compound	symmetry	system	functional	remark	result
Ag3Pt	P-6m2	Pt-site Pd (Pd_Pt), sublattice concentration 1/9	GGA-PBEsol	-	density of electronic states g(E) within roughly 0.4 eV on either side of the Fermi level 0.339 states/eV per atom
VCo2Si3	R3m	Ir substituting for Co (next to 5 Si and 3 V), 1 in 8	r²SCAN+rVV10	-	density of electronic states g(E) within roughly 0.4 eV on either side of the Fermi level 0.466 states/eV per atom
In3PdRh2Mg3	P-62m	Rh-site Cu (Cu_Rh), sublattice concentration 1/6	GGA-PBEsol	-	density of electronic states g(E) within roughly 0.4 eV on either side of the Fermi level 0.430 states/eV per atom
Ni4ScAs2	P42/mnm	Sc-site Zr (Zr_Sc), sublattice concentration 1/4	r²SCAN	-	density of electronic states g(E) within roughly 0.4 eV on either side of the Fermi level 0.702 states/eV per atom
Cu4Ag3	P1	neutral Ag on the Cu site (Ag_Cu) (next to 6 Ag and 5 Cu), calculated in a cell of 35 atoms	GGA-PBEsol	-	density of electronic states g(E) within roughly 0.4 eV on either side of the Fermi level 0.287 states/eV per atom
CuPt6Hf	P4/mmm	neutral Hf monovacancy (V_Hf), calculated in a cell of 32 atoms	r²SCAN	-	density of electronic states g(E) within roughly 0.4 eV on either side of the Fermi level 0.823 states/eV per atom
Ni6ScGe4	P-6m2	Ge-site Sn (Sn_Ge) (9-fold site), sublattice concentration 1/12	r²SCAN	-	density of electronic states g(E) within roughly 0.4 eV on either side of the Fermi level 0.496 states/eV per atom
GaCoGe	Pnma	-	DFT-LDA	-	density of electronic states g(E) within roughly 0.4 eV on either side of the Fermi level 0.586 states/eV per atom
CoGa5	I4/mcm	neutral Ga vacancy (9-fold site), 24-atom cell	r²SCAN+rVV10	-	density of electronic states g(E) within roughly 0.4 eV on either side of the Fermi level 0.362 states/eV per atom
SnPt2La5	Fmmm	La-site K (K_La) (3-fold site), sublattice concentration 1/20	HSE	-	density of electronic states g(E) within roughly 0.4 eV on either side of the Fermi level 0.760 states/eV per atom
V2NbHfC4	R3m	C-site B (B_C) (site 8 of 8), 12.5% B doping	DFT-LDA	-	density of electronic states g(E) within roughly 0.4 eV on either side of the Fermi level 0.426 states/eV per atom
PtNi2Cu3Al6	Fmm2	Au substituting for Cu (next to 8 Al, 4 Cu and 2 Ni), 1 in 6	HSE	-	density of electronic states g(E) within roughly 0.4 eV on either side of the Fermi level 0.184 states/eV per atom
Ta6Co7	R-3m	Ni substituting for Co (6-fold site), 1 in 28	r²SCAN+rVV10	-	density of electronic states g(E) within roughly 0.4 eV on either side of the Fermi level 1.068 states/eV per atom
VBr2I	Cmcm	Se substituting for Br, 1 in 16	DFT-LDA	-	density of electronic states g(E) within roughly 0.4 eV on either side of the Fermi level 0.661 states/eV per atom; spin polarization near the Fermi level 84.27 %; M_tot per cell 14.97 μB; highest spin magnetic moment among all atomic sites 2.062 μB
Nb2WTi2C5	R3m	neutral Ti monovacancy (V_Ti) (site 2 of 2), calculated in a cell of 40 atoms	r²SCAN+SOC	-	density of electronic states g(E) within roughly 0.4 eV on either side of the Fermi level 0.288 states/eV per atom
Pt3CoCa2Si4	P-4m2	neutral Si monovacancy (V_Si) (site 1 of 3), calculated in a cell of 30 atoms	HISS	doubtful: the cells may be in different spin or electronic states, so their differences needn't come from the stated change	density of electronic states g(E) within roughly 0.4 eV on either side of the Fermi level 0.351 states/eV per atom; spin polarization near the Fermi level 2.73 %; M_tot per cell 5.281 μB; highest spin magnetic moment among all atomic sites 1.840 μB
Zn6AuIr5	Immm	neutral Au on the Ir site (Au_Ir) (site 3 of 3), calculated in a cell of 24 atoms	DFT-LDA	-	density of electronic states g(E) within roughly 0.4 eV on either side of the Fermi level 0.376 states/eV per atom
CsCu4S3	P4/mmm	neutral Cu vacancy, 32-atom cell	HSE	-	density of electronic states g(E) within roughly 0.4 eV on either side of the Fermi level 0.388 states/eV per atom
GaNb6Ti	Amm2	-	r²SCAN+SOC	-	density of electronic states g(E) within roughly 0.4 eV on either side of the Fermi level 1.000 states/eV per atom
AuBaGe	P63/mmc	Ba-site Rb (Rb_Ba), 5.56% Rb doping	r²SCAN	-	density of electronic states g(E) within roughly 0.4 eV on either side of the Fermi level 0.684 states/eV per atom
Co3Ni7	C2/m	neutral Ni vacancy (site 4 of 4), 30-atom cell	GGA-PBEsol	-	density of electronic states g(E) within roughly 0.4 eV on either side of the Fermi level 1.258 states/eV per atom; spin polarization near the Fermi level -69.66 %; M_tot per cell 28.44 μB; highest spin magnetic moment among all atomic sites 1.823 μB
NiCrSrP2	I-4m2	neutral C in an interstitial position (C_i), calculated in a cell of 25 atoms	GGA-PBEsol	-	density of electronic states g(E) within roughly 0.4 eV on either side of the Fermi level 0.612 states/eV per atom
Ga4Cu7Au3	P-1	neutral Cu monovacancy (V_Cu) (next to 1 Au, 6 Cu and 4 Ga), calculated in a cell of 28 atoms	GGA-PBEsol	-	density of electronic states g(E) within roughly 0.4 eV on either side of the Fermi level 0.301 states/eV per atom
Cr4WTa	F-43m	neutral Cr monovacancy (V_Cr), calculated in a cell of 24 atoms	SCAN+rVV10	-	density of electronic states g(E) within roughly 0.4 eV on either side of the Fermi level 0.964 states/eV per atom
BiCu6O8	Fm-3m	neutral Cu monovacancy (V_Cu), calculated in a cell of 30 atoms	GGA-PBEsol	-	density of electronic states g(E) within roughly 0.4 eV on either side of the Fermi level 0.522 states/eV per atom
Ru4NbY3	P4/mmm	Ru-site Co (Co_Ru) (8-fold site), sublattice concentration 1/16	HSE	-	density of electronic states g(E) within roughly 0.4 eV on either side of the Fermi level 0.321 states/eV per atom
AlB2-type VB2	P6/mmm	-	DFT-LDA	-	density of electronic states g(E) within roughly 0.4 eV on either side of the Fermi level 0.402 states/eV per atom
NbS	P3m1	Nb-site Ni (Ni_Nb), sublattice concentration 1/18	GGA-PBEsol	-	density of electronic states g(E) within roughly 0.4 eV on either side of the Fermi level 0.527 states/eV per atom
Sc2HfPd3Ge3	Amm2	-	BLYP	-	density of electronic states g(E) within roughly 0.4 eV on either side of the Fermi level 0.555 states/eV per atom
Al3MgBa	I-4m2	Mg-site In (In_Mg), sublattice concentration 1/9	DFT-LDA	-	density of electronic states g(E) within roughly 0.4 eV on either side of the Fermi level 0.355 states/eV per atom
ZnMnZr2	P4/mmm	-	GGA-PBEsol	-	density of electronic states g(E) within roughly 0.4 eV on either side of the Fermi level 0.912 states/eV per atom
Sr3Ti2AlO9	P-3m1	neutral O vacancy (next to 2 Ti), 45-atom cell	r²SCAN+rVV10	-	density of electronic states g(E) within roughly 0.4 eV on either side of the Fermi level 0.269 states/eV per atom